Calculated properties

* layered perovskite Nd2Ti2O7: r²SCAN bulk over shear modulus 2.04, longitudinal sound speed 6.62 km/s, transverse sound speed 3.61 km/s, mean sound speed 4.02 km/s, Debye temperature 517 K, minimum lattice thermal conductivity 1.4 W/(m K)
* CrMnCoSi (space group F-43m): r2SCAN + SOC spin magnetisation 0.50 T
* ZrTiRh2Sb2 (space group Pm): HSE calculated least direct gap 1.49 eV, calculated band gap with spin-orbit coupling 1.45 eV, calculated least direct gap with spin-orbit coupling 1.45 eV
* NaTlMnBr6 (space group P312): r2SCAN+U+rVV10 largest spin moment within a sphere 4.53 μB
* CaRh2Ga3 (space group Cmcm): r²SCAN electrons per atom (filled shells, Rh 4d) 8.4, band centre from the Fermi level (filled shells, Rh 4d) -2.72 eV, electrons per atom (filled shells, Ga 4s) 1.1, band centre from the Fermi level (filled shells, Ga 4s) -6.96 eV, electrons per atom (filled shells, Ga 4p) 2.2, band centre from the Fermi level (filled shells, Ga 4p) -3.35 eV
* Ca2PaScBi4 (space group P2/m): r2SCAN+rVV10 shifted to the HSE06 gap refractive index at long wavelengths 4.34, electronic permittivity 18.8, refractive index at 589 nm 3.29, birefringence at long wavelengths 0.523, birefringence at 589 nm 0.642, onset of direct absorption at 1 per μm 0.67 eV
* SrPtGeSi (space group Cmcm): r²SCAN interband ε2 (3 eV) 11, interband ε2 (5 eV) 6.1
* C11H11BrS3Si (space group P-1): r2SCAN+rVV10 mean electron mass 0.98 m_e
* Ti3Cu4In2 (space group P-3m1): r²SCAN reflectance (450 nm) 48 %, reflectance (550 nm) 49 %, reflectance (633 nm) 50 %, reflectance (650 nm) 51 %
* Zn5Al4 (space group I4/mmm): r²SCAN unscreened plasma energy of free electrons 10.97 eV, least unscreened plasma energy over polarisations 10.68 eV, lowest plasmon 14.17 eV, plasmonic quality −ε1/ε2 at 633 nm 0.60, sunlight absorbed by an opaque piece 12 %, daylight through a 10 nm film 10 %
* MgHf2Au6 (space group C2/m): r²SCAN interband ε2 (3 eV) 15, interband ε2 (5 eV) 8.9
* Ta3Pt4 (space group I4/mmm): r²SCAN states at the Fermi level 0.41 per eV per atom
* Y8CN3S4 (space group R-3m): r²SCAN volume 18 Å³/atom
* Y2Ir4CuGa3 (space group P-4m2): r²SCAN (remark: metallic, and in good metals electrons carry most of the heat) bulk over shear modulus 4.99, longitudinal sound speed 4.17 km/s, transverse sound speed 1.66 km/s, mean sound speed 1.88 km/s, Debye temperature 215 K, minimum lattice thermal conductivity 0.62 W/(m K)
* Fe2Si3 (space group P-4c2): r²SCAN electrons per atom (filled shells, Fe 3d) 7.2, band centre from the valence band top (filled shells, Fe 3d) -2.28 eV, electrons per atom (filled shells, Si 3p) 2.7, band centre from the valence band top (filled shells, Si 3p) -4.79 eV
* TlBaCu2Cl6 (space group C2/c): r2SCAN+U+rVV10 energy of formation -1.4 eV/atom